Computed values

According to SevenNet-0 (machine-learned potential), TaTiCo$_6$ (space group #25) (remark: doubtful: it relaxed to a cell whose proportions differ from the given one's by over 8%) has a volume of 11.8 Å³ per atom.
According to r2SCAN+SOC, Ti$_4$MoC$_5$ (space group #166) has a density of states within about 0.4 eV of the Fermi level of 0.244 states/eV per atom.
At the r2SCAN+rVV10 level, Bi incorporated on the Mo sublattice in TaWMo$_2$N$_4$ (space group #164) (1 of 8 replaced) shows a substitution energy of 6.02 eV.
At the r2SCAN+rVV10 level, Co incorporated on the Ni sublattice (site 4 of 4) in TiMoNi$_4$Si$_9$ (space group #8) (1 of 12 replaced) shows a substitution energy of -0.41 eV.